Computed values

- Ag$_2$Ga$_2$S$_3$Te (space group C2), phosphorus at the sulfur position (site 1 of 2), 1-in-12 replacement: DD-r²SCANH (remark: doubtful) total spin magnetic moment of the cell 1 Bohr magnetons
- VMo$_2$TaS$_8$ (space group P$\bar{6}$m2): HSE06+D3(BJ) near-Fermi-level density of states (DOS, window half-width ≈ 0.4 eV) 0.178 states/eV per atom, spin polarization around the Fermi energy 9.45 %, largest single-site spin moment (m$_{max}$) 1.171 Bohr magnetons